| Compound | Space group | System | Method | Result |
|---|---|---|---|---|
| tetragonal AlZrHf$_2$ | P4/mmm | $\mathrm{Pb_{Al}}$, on 1 of 8 sublattice sites | WC | electronic DOS in a window of about ±0.4 eV centered on the Fermi energy 0.875 states/eV per atom |
| tetragonal ZnIr$_2$Fe | P4/mmm | - | MS-B86bl | electronic DOS in a window of about ±0.4 eV centered on the Fermi energy 0.735 states/eV per atom; max. atomic spin moment m$_s$ 2.624 Bohr magnetons |
| Ti3Pt | Pm-3n | Zn substituting for Ti, 1 in 24 | HSE06 | electronic DOS in a window of about ±0.4 eV centered on the Fermi energy 0.752 states/eV per atom |
| trigonal Rh$_{11}$PdMo$_6$Zr$_{18}$ | P-31m | - | HSE03 | electronic DOS in a window of about ±0.4 eV centered on the Fermi energy 0.471 states/eV per atom |
| rhombohedral AuCaBa$_2$ | R3m | $\mathrm{Rb_{Ba}}$ (12-fold site), 12.5% Rb doping | vdW-DF-C09 | electronic DOS in a window of about ±0.4 eV centered on the Fermi energy 0.843 states/eV per atom |
| tetragonal Ru$_3$WTa$_4$ | I4/mmm | $\mathrm{Zr_{Ta}}$, on 1 of 16 sublattice sites | HSE06 | electronic DOS in a window of about ±0.4 eV centered on the Fermi energy 0.517 states/eV per atom |
| Heusler Co$_2$MnSi | - | $\mathrm{As_{Si}}$, on 1 of 8 sublattice sites | AM05 | electronic DOS in a window of about ±0.4 eV centered on the Fermi energy 0.426 states/eV per atom; spin polarization ratio near the Fermi energy 42.35 %; net spin magnetization integrated over the cell 40.99 Bohr magnetons; max. atomic spin moment m$_s$ 3.001 Bohr magnetons |
| tetragonal FeRuMgP$_2$ | I-4m2 | $\mathrm{Pt_{Ru}}$, on 1 of 5 sublattice sites | PBEsol | electronic DOS in a window of about ±0.4 eV centered on the Fermi energy 0.448 states/eV per atom |
| tetragonal NiMgSi | P4/nmm | $\mathrm{Si_{Mg}}^{×}$, supercell size: 48 atoms | r2SCAN | electronic DOS in a window of about ±0.4 eV centered on the Fermi energy 0.473 states/eV per atom |
| rhombohedral Ti$_5$C$_3$P$_2$ | R-3m | $\mathrm{B_{C}}$ (site 1 of 2), on 1 of 12 sublattice sites | HSE06 | electronic DOS in a window of about ±0.4 eV centered on the Fermi energy 0.320 states/eV per atom |
| δ-Ni$_2$Al$_3$ | - | $\mathrm{Pt_{Al}}$ (6-fold site), on 1 of 18 sublattice sites | r2SCAN | electronic DOS in a window of about ±0.4 eV centered on the Fermi energy 0.360 states/eV per atom |
| hexagonal ZrTe | P-6m2 | $\mathrm{Sc_{Zr}}$, on 1 of 18 sublattice sites | rev-vdW-DF2 | electronic DOS in a window of about ±0.4 eV centered on the Fermi energy 0.379 states/eV per atom |
| trigonal ZrHfCN | P3m1 | - | r2SCAN | electronic DOS in a window of about ±0.4 eV centered on the Fermi energy 0.217 states/eV per atom |
| trigonal BaSi$_2$ | P-3m1 | - | r2SCAN+SOC | electronic DOS in a window of about ±0.4 eV centered on the Fermi energy 0.284 states/eV per atom |
| BaAu2AlSn | P4/nmm | - | HSE06 | electronic DOS in a window of about ±0.4 eV centered on the Fermi energy 0.392 states/eV per atom |
| triclinic Ga$_3$In$_3$P$_4$Sb$_2$ | P1 | - | PBEsol | electronic DOS in a window of about ±0.4 eV centered on the Fermi energy 0.081 states/eV per atom |